La$_{12}$CuIr$_{5}$O$_{36}$ [P$\bar{1}$] by r2SCAN meta-GGA => shear modulus 37 GPa, Young's modulus 96 GPa
BaAcCu$_{4}$ [C2/m] by r2SCAN meta-GGA => shear modulus 17 GPa, Young's modulus 47 GPa
LiGdMgN$_{2}$ [P3m1] by r2SCAN meta-GGA => shear modulus 96 GPa, Young's modulus 231 GPa
Sc$_{2}$InN [P6$_{3}$/mmc] by r2SCAN meta-GGA => shear modulus 75 GPa, Young's modulus 184 GPa
Ti$_{2}$AgC [P$\bar{3}$m1] by r2SCAN meta-GGA => shear modulus 71 GPa, Young's modulus 180 GPa
CmC6 [Cmcm] by r2SCAN meta-GGA => shear modulus 63 GPa, Young's modulus 164 GPa
Na$_{2}$CaBr$_{4}$ [I4/mmm] by r²SCAN+rVV10 => shear modulus 13 GPa, Young's modulus 33 GPa
MgPt3 [Pm-3m] by DFT (PBEsol) => shear modulus 92 GPa, Young's modulus 242 GPa